DFT results

Q: What does CHGNet 0.3.0+D3(BJ) (machine-learned potential) give for magnesium metaphosphate (space group No. 12) (remark: without LO-TO splitting)?
A: The highest phonon wavenumber at q = 0 (without LO–TO splitting) is 1230 cm-1.

Task: estimate the DFT (PBEsol) result for AgInCdSiSe4 (space group No. 82) (remark: without LO-TO splitting).
Answer: highest phonon wavenumber at q = 0 (without LO–TO splitting) 228 cm-1

Q: What does SevenNet-0 (machine-learned potential) give for Ti3WCu3 (space group R3m) (remark: doubtful: it relaxed to a cell whose proportions differ from the given one's by over 8%; without LO-TO splitting)?
A: The highest phonon wavenumber at q = 0 (without LO–TO splitting) is 254 cm-1.

Task: estimate the DFT (PBEsol) result for Cu2CdGeS3Se (space group No. 8) (remark: without LO-TO splitting).
Answer: highest phonon wavenumber at q = 0 (without LO–TO splitting) 359 cm-1

Task: estimate the SevenNet-0 (machine-learned potential) result for Lu2SbO2 (space group I4/mmm) (remark: without LO-TO splitting).
Answer: highest phonon wavenumber at q = 0 (without LO–TO splitting) 455 cm-1

Task: estimate the MACE-MPA-0 (machine-learned potential) result for Re3HfS4Te4 (space group R3m) (remark: without LO-TO splitting).
Answer: highest phonon wavenumber at q = 0 (without LO–TO splitting) 392 cm-1

Q: What does hybrid DFT (HSE06) give for Zr4FeCu3 (space group P4/mmm) (remark: doubtful: the result may have an error that comes from the set-up or the analysis; without LO-TO splitting)?
A: The highest phonon wavenumber at q = 0 (without LO–TO splitting) is 237 cm-1.

Task: estimate the DFT (PBEsol) result for Ni2Cu2InSn (space group No. 187) (remark: without LO-TO splitting).
Answer: highest phonon wavenumber at q = 0 (without LO–TO splitting) 234 cm-1

Task: estimate the DFT (r2SCAN) result for wurtzite magnesium telluride (remark: without LO-TO splitting).
Answer: highest phonon wavenumber at q = 0 (without LO–TO splitting) 263 cm-1

Task: estimate the MACE-MPA-0 (machine-learned potential) result for Fe5Ni6Ga (space group C2/m) (remark: without LO-TO splitting).
Answer: highest phonon wavenumber at q = 0 (without LO–TO splitting) 263 cm-1

Q: What does EAM (force field) give for Zr2TaCu3 (space group P4/mmm) (remark: without LO-TO splitting)?
A: The highest phonon wavenumber at q = 0 (without LO–TO splitting) is 219 cm-1.

Task: estimate the PET-OMat-S (machine-learned potential) result for Zr4C3P (space group No. 166) (remark: without LO-TO splitting).
Answer: highest phonon wavenumber at q = 0 (without LO–TO splitting) 598 cm-1

Task: estimate the DFT (PBEsol) result for CuInSTe (space group No. 160) (remark: without LO-TO splitting).
Answer: highest phonon wavenumber at q = 0 (without LO–TO splitting) 261 cm-1

Task: estimate the MACE-MPA-0 (machine-learned potential) result for DyCu2Pb (space group No. 225) (remark: without LO-TO splitting).
Answer: highest phonon wavenumber at q = 0 (without LO–TO splitting) 128 cm-1

Q: What does PET-OMAD-S+D3(BJ) (machine-learned potential) give for Y5Sc3Sb6As2 (space group R-3m) (remark: without LO-TO splitting)?
A: The highest phonon wavenumber at q = 0 (without LO–TO splitting) is 247 cm-1.

Task: estimate the PET-OMat-S (machine-learned potential) result for TiCu5As (space group No. 123) (remark: without LO-TO splitting).
Answer: highest phonon wavenumber at q = 0 (without LO–TO splitting) 250 cm-1